Calculated properties

formula  case  functional  remark  result
CH<sub>2</sub>C(CH<sub>2</sub>)O(a) → CH<sub>2</sub>C(CH)O(a) + H(a) on the Ru(10-15) facet  -  rev-vdW-DF2  this method missed its lab check  energy barrier for the surface reaction from the adsorbed initial state 0.63 eV
free pair of neutral fluorine and lanthanum atoms  most stable electronic state found, E = 0 for the dissociated atoms  scalar-relativistic CCSD(T)  not checked against measurements  potential energy of interaction with the atoms 0.2 Å apart 9019.9 eV; potential energy of interaction with the atoms 0.25 Å apart 5541.8 eV; potential energy of interaction with the atoms 0.3 Å apart 3667.4 eV; potential energy of interaction with the atoms 0.4 Å apart 1805.0 eV; potential energy of interaction with the atoms 0.45 Å apart 1298.5 eV; potential energy of interaction with the atoms 0.5 Å apart 954.4 eV